Calculated properties

formula & symmetry & functional & NN Ir–Zn separation [Å] & NN Ir–Ga separation [Å] \\
\hline
IrZnGa$_4$ & I4/mcm & r²SCAN & 2.47 & 2.63 \\